First-principles data

crystal	space group	functional	energy of formation [eV/atom]
BaPdZn₁₁	C2/m, no. 12	r2SCAN meta-GGA	-0.19